Computed values

We ran r2SCAN+rVV10 on the band of the antisymmetric Si-H stretch of SiH2 bonded to Cl and Si (one mode per cell) at the reacting site after the step SiH2Cl2(g) → SiH2Cl* + Cl* (at two bonded surface atoms (bare Si and bare Si)) on Si(110) with adsorbed H covering the rest of the surface (A_cell = 1.3 nm²) (remark: the product may have lower forms) and found that its harmonic wavenumber is 2238 cm-1, its anharmonic wavenumber (Morse estimate) is 2160 cm-1 and its harmonic wavenumber with D in place of H is 1618 cm-1.